{"formula": "TaIr7", "sg": "Fm-3m", "xc": "HISS", "mean density of states in a window of roughly ±0.4 eV centred on EF [states/eV per atom]": 0.509}
{"formula": "Ti6Pt7Al16", "sg": "Fm-3m", "case": "In substituting for Al (13-fold site), 1 in 16", "xc": "HSE", "mean density of states in a window of roughly ±0.4 eV centred on EF [states/eV per atom]": 0.230}
{"formula": "PtPd₄Se₈", "sg": "R3̄m", "xc": "r²SCAN+SOC", "mean density of states in a window of roughly ±0.4 eV centred on EF [states/eV per atom]": 0.395}
{"formula": "FePtNi₂", "sg": "P4/mmm", "case": "neutral vacant Fe site (VFe), supercell of 32 atoms", "xc": "BEEF-vdW", "mean density of states in a window of roughly ±0.4 eV centred on EF [states/eV per atom]": 0.866, "spin polarisation near the Fermi level [%]": -52.80, "net spin magnetization integrated over the cell [μ_B]": 35.2, "maximum local spin moment [μ_B]": 3.058}
{"formula": "Mn₅ZnGa₄", "sg": "P4/mmm", "xc": "GGA-PBEsol", "mean density of states in a window of roughly ±0.4 eV centred on EF [states/eV per atom]": 0.573, "spin polarisation near the Fermi level [%]": -29.41, "maximum local spin moment [μ_B]": 2.517}
{"formula": "PtIn₂", "sg": "Fm3̄m", "case": "Pb dopant on an In site (PbIn), sublattice concentration 1/16", "xc": "r²SCAN-L", "mean density of states in a window of roughly ±0.4 eV centred on EF [states/eV per atom]": 0.425}
{"formula": "Nb₄AgSnC₂", "sg": "P6̄m2", "case": "neutral Sn interstitial (Snᵢ), supercell of 32 atoms", "xc": "GGA-PBEsol", "mean density of states in a window of roughly ±0.4 eV centred on EF [states/eV per atom]": 0.457}
{"formula": "Mn₂Fe₅Ni₇", "sg": "P4/mmm", "xc": "GGA-PBEsol", "mean density of states in a window of roughly ±0.4 eV centred on EF [states/eV per atom]": 1.034, "spin polarisation near the Fermi level [%]": 5.17, "polycrystalline shear modulus in the Voigt-Reuss-Hill approximation [GPa]": 111.8, "aggregate Young's modulus Y (VRH) [GPa]": 284.1, "elastic constant C11 [GPa]": 400.6, "elastic constant C12 [GPa]": 44.17}
{"formula": "W₃RhB₃", "sg": "Cmcm", "xc": "HSE12s", "mean density of states in a window of roughly ±0.4 eV centred on EF [states/eV per atom]": 0.317}
{"formula": "Ir3Rh5", "sg": "Pmm2", "case": "neutral Ir vacancy (site 1 of 2), 32-atom cell", "xc": "r²SCAN", "mean density of states in a window of roughly ±0.4 eV centred on EF [states/eV per atom]": 1.165}
{"formula": "infinite-layer SrCuO₂", "sg": "P4/mmm", "xc": "DFT-LDA", "mean density of states in a window of roughly ±0.4 eV centred on EF [states/eV per atom]": 0.287}
{"formula": "AuSnSb", "sg": "P2₁3", "case": "Se dopant on a Sb site (SeSb), sublattice concentration 1/8", "xc": "rMS-RPBEl", "mean density of states in a window of roughly ±0.4 eV centred on EF [states/eV per atom]": 0.370}
{"formula": "Y₂BiO₂", "sg": "I4/mmm", "case": "Re dopant on an Y site (ReY), sublattice concentration 1/10", "xc": "HSE", "mean density of states in a window of roughly ±0.4 eV centred on EF [states/eV per atom]": 0.130, "spin polarisation near the Fermi level [%]": -0.03, "net spin magnetization integrated over the cell [μ_B]": 1.055, "maximum local spin moment [μ_B]": 0.765}
{"formula": "CaY2Au2CuIn3", "sg": "Cm", "case": "Pd substituting for Au, 1 in 6", "xc": "SOGGA11", "mean density of states in a window of roughly ±0.4 eV centred on EF [states/eV per atom]": 0.492}
{"formula": "Y₃LuCu₄C₄", "sg": "I4̄2m", "xc": "r²SCAN", "mean density of states in a window of roughly ±0.4 eV centred on EF [states/eV per atom]": 0.299, "energy relative to the composition-weighted average of YCuC and LuCuC in their P42/mmc forms [meV/atom]": 1.410}
{"formula": "BaRuIn₃", "sg": "R3̄m", "xc": "GGA-PBEsol", "mean density of states in a window of roughly ±0.4 eV centred on EF [states/eV per atom]": 0.535}
{"formula": "1T-HfTe2", "sg": "P-3m1", "xc": "HSE12", "mean density of states in a window of roughly ±0.4 eV centred on EF [states/eV per atom]": 0.094}
{"formula": "RuCoNi₂Al₄", "sg": "P4/mmm", "xc": "r²SCAN", "mean density of states in a window of roughly ±0.4 eV centred on EF [states/eV per atom]": 0.270, "spin polarisation near the Fermi level [%]": 16.47, "maximum local spin moment [μ_B]": 1.014}
{"formula": "Ir₈Pt", "sg": "I4/mmm", "xc": "HSEsol", "mean density of states in a window of roughly ±0.4 eV centred on EF [states/eV per atom]": 0.770}
{"formula": "MoRu₆Co₃", "sg": "P3m1", "case": "Au dopant on a Ru site (AuRu) (site 4 of 6), 16.7% Au substitution", "xc": "OFR2", "mean density of states in a window of roughly ±0.4 eV centred on EF [states/eV per atom]": 1.038, "spin polarisation near the Fermi level [%]": -10.01, "net spin magnetization integrated over the cell [μ_B]": 4.097, "maximum local spin moment [μ_B]": 1.501}
{"formula": "CrAl₅", "sg": "C2/c", "case": "Mn dopant on a Cr site (MnCr), sublattice concentration 1/6", "xc": "DFT-LDA", "mean density of states in a window of roughly ±0.4 eV centred on EF [states/eV per atom]": 0.393, "net spin magnetization integrated over the cell [μ_B]": 0.000, "maximum local spin moment [μ_B]": 0.000}
{"formula": "UNi₄Zn", "sg": "F4̄3m", "xc": "HISS", "mean density of states in a window of roughly ±0.4 eV centred on EF [states/eV per atom]": 0.624}
{"formula": "Pt₆AgIn", "sg": "P4/mmm", "case": "neutral Pt on the In site (PtIn), supercell of 32 atoms", "xc": "r²SCAN+SOC", "mean density of states in a window of roughly ±0.4 eV centred on EF [states/eV per atom]": 0.851}
{"formula": "TaMo₃Se₆Te₂", "sg": "P1", "case": "I dopant on a Te site (ITe) (next to 1 Mo and 2 Ta), sublattice concentration 1/4", "xc": "HISS", "mean density of states in a window of roughly ±0.4 eV centred on EF [states/eV per atom]": 0.156}
{"formula": "Nb₂MoReS₈", "sg": "Imm2", "case": "Cl dopant on a S site (ClS) (site 3 of 4), sublattice concentration 1/16", "xc": "optB88-vdW", "remark": "doubtful: the average over energy may be far from the value at the Fermi level itself, and can even change the other way", "mean density of states in a window of roughly ±0.4 eV centred on EF [states/eV per atom]": 0.455}
{"formula": "Ta6Ru7", "sg": "R-3m", "xc": "WC", "mean density of states in a window of roughly ±0.4 eV centred on EF [states/eV per atom]": 1.144}
{"formula": "Hf₃Nb₃B₄", "sg": "Amm2", "xc": "mBEEF", "mean density of states in a window of roughly ±0.4 eV centred on EF [states/eV per atom]": 0.565, "energy relative to the composition-weighted average of Nb₃B₂ and Hf₃B₂ in their P4/mbm forms [meV/atom]": -13.22}
{"formula": "Ti₂Mo₃Si₃", "sg": "C2/c", "xc": "GGA-PBEsol", "mean density of states in a window of roughly ±0.4 eV centred on EF [states/eV per atom]": 0.632}
{"formula": "Ti3Ni", "sg": "Pm-3n", "xc": "BEEF-vdW", "mean density of states in a window of roughly ±0.4 eV centred on EF [states/eV per atom]": 1.395}
{"formula": "Rb₂TcF₆", "sg": "P3̄m1", "xc": "OFR2", "remark": "doubtful: the average over energy may be far from the value at the Fermi level itself, and can even change the other way", "mean density of states in a window of roughly ±0.4 eV centred on EF [states/eV per atom]": 0.928}
{"formula": "TiMo₂RuN₄", "sg": "P3̄m1", "case": "C dopant on a N site (CN) (next to 3 Mo and 3 Ti), sublattice concentration 1/16", "xc": "GGA-PBEsol", "remark": "doubtful: the cells may differ in a second way, such as a distortion that only some of them made, so their differences needn't come from the stated change", "mean density of states in a window of roughly ±0.4 eV centred on EF [states/eV per atom]": 0.606}
{"formula": "Ir₂Si", "sg": "Pnma", "case": "Al dopant on a Si site (AlSi), sublattice concentration 1/8", "xc": "MS1", "mean density of states in a window of roughly ±0.4 eV centred on EF [states/eV per atom]": 0.448}